Computed values

We ran LDA on Al2CoCu (P4/mmm) and found that its density of states N(E) averaged over approximately EF ± 0.2 eV is 0.490 states/eV per atom and its average Fermi velocity is 4.383 10⁵ m/s. When a film, in (110) orientation, of Li (approx. thickness 7 Å, Ca instead of the outermost Li) is calculated with LDA, the density of states N(E) averaged over approximately EF ± 0.2 eV is 1.370 states/eV per atom. When the (0001) face of hcp Co (P6_3/mmc, no. 194) (17.8 Å thick film) is calculated with PBEsol, the density of states N(E) averaged over approximately EF ± 0.2 eV is 0.859 states/eV per atom, the electron spin polarization in an energy window around EF is -63.92 % and the largest single-site spin moment (m_max) is 1.685 μB. We ran PBE on the (110) face of L10 GaMn (3.8 Å thick film) and found that its density of states N(E) averaged over approximately EF ± 0.2 eV is 0.986 states/eV per atom, its electron spin polarization in an energy window around EF is -61.45 % and its largest single-site spin moment (m_max) is 3.472 μB. When the (001) surface of InTe (Fm-3m) (9.4 Å film) is calculated with LDA, the density of states N(E) averaged over approximately EF ± 0.2 eV is 0.440 states/eV per atom. We ran PBEsol on MgAgAs-type PbAuY and found that its density of states N(E) averaged over approximately EF ± 0.2 eV is 0.079 states/eV per atom. When the (110) face of L10 PtFe (9.5 Å thick film) is calculated with WC, the density of states N(E) averaged over approximately EF ± 0.2 eV is 0.841 states/eV per atom and the largest single-site spin moment (m_max) is 3.161 μB. When a film, in (001) orientation, of In (approx. thickness 9 Å, Al instead of the outermost In) is calculated with PBE (remark: doubtful), the density of states N(E) averaged over approximately EF ± 0.2 eV is 0.363 states/eV per atom. When the (100) face of Co2CaAs2 (I4/mmm, no. 139) (6.0 Å thick film) is calculated with WC, the density of states N(E) averaged over approximately EF ± 0.2 eV is 0.826 states/eV per atom and the largest single-site spin moment (m_max) is 0.001 μB. We ran PBEsol on the (001) surface of RuNi2Cu2 (C2/m) (12.2 Å film) and found that its density of states N(E) averaged over approximately EF ± 0.2 eV is 1.179 states/eV per atom, its electron spin polarization in an energy window around EF is -7.53 % and its largest single-site spin moment (m_max) is 0.754 μB. We ran PBEsol on Pb2Pd (I4/mcm, no. 140) and found that its density of states N(E) averaged over approximately EF ± 0.2 eV is 0.526 states/eV per atom. When the (110) face of Ni2PtFe (Pmmm, no. 47) (4.2 Å thick film) is calculated with LDA, the density of states N(E) averaged over approximately EF ± 0.2 eV is 1.091 states/eV per atom, the electron spin polarization in an energy window around EF is -58.52 % and the largest single-site spin moment (m_max) is 3.012 μB. We ran WC on the (0001) face of rhombohedral Sb (7.4 Å thick film) (remark: doubtful: the k-mesh, or the interpolation on it, may be too coarse) and found that its density of states N(E) averaged over approximately EF ± 0.2 eV is 0.093 states/eV per atom. When Al3Cu (P-3m1, no. 164) is calculated with PBE+D3(BJ), the density of states N(E) averaged over approximately EF ± 0.2 eV is 0.325 states/eV per atom. We ran LDA on the (100) face of Pb2Al2ZrCa (I4mm, no. 107) (4.3 Å thick film) (remark: doubtful) and found that its density of states N(E) averaged over approximately EF ± 0.2 eV is 0.743 states/eV per atom. When a film, in (110) orientation, of Cu (film thickness ~8 Å) is calculated with PBE (remark: doubtful), the density of states N(E) averaged over approximately EF ± 0.2 eV is 0.287 states/eV per atom. We ran rev-vdW-DF2 on a sheet of NbW2S4Se2 (Cm) (1 layer) and found that its density of states N(E) averaged over approximately EF ± 0.2 eV is 0.406 states/eV per atom. When the (010) face of Pt2HfCa (Amm2, no. 38) (10.1 Å thick film) is calculated with PBEsol, the density of states N(E) averaged over approximately EF ± 0.2 eV is 0.632 states/eV per atom. When the (010) face of VMnP2 (Pmn2_1, no. 31) (15.8 Å thick film) is calculated with PBE (remark: doubtful), the density of states N(E) averaged over approximately EF ± 0.2 eV is 0.820 states/eV per atom. We ran LDA on the (010) face of TiZrN (Cmmm, no. 65) (3.8 Å thick film) and found that its density of states N(E) averaged over approximately EF ± 0.2 eV is 1.014 states/eV per atom. We ran PBEsol on the (10-10) surface of RhB (P63/mmc) (8.7 Å film) and found that its density of states N(E) averaged over approximately EF ± 0.2 eV is 0.230 states/eV per atom. We ran r²SCAN on the (0001) face of Mo3W (R-3m, no. 166) (4.6 Å thick film) and found that its density of states N(E) averaged over approximately EF ± 0.2 eV is 0.630 states/eV per atom. We ran LDA on a two-dimensional (2D) nanosheet of MgSiTe3 (R3m, no. 160) (3-layer) and found that its density of states N(E) averaged over approximately EF ± 0.2 eV is 0.474 states/eV per atom. We ran PBEsol on the (11-20) face of FeBiO3 (R3c, no. 161) (5.5 Å thick film) (remark: not the ground state) and found that its density of states N(E) averaged over approximately EF ± 0.2 eV is 0.538 states/eV per atom and its electron spin polarization in an energy window around EF is -54.39 %.